Simulation summary

LaGa$_{2}$Ge$_{2}$ [P-3m1] | HSE06 | lowest optical phonon frequency at Γ (imaginary shown as negative): 74.91 cm^-1
LaScGa$_{2}$ [P4/mmm], -1% uniaxial strain parallel to [001] | HSE06 (remark: without LO-TO splitting) | ω$_{max}$(Γ): 206 cm^-1